DFT results

With r²SCAN+SOC, we obtain for Au substituting for Ag in AgCu2SbSe4 (space group I-42m) (1 in 4) an electronic DOS in a window of about ±0.4 eV centered on the Fermi energy of 0.250 states/eV per atom.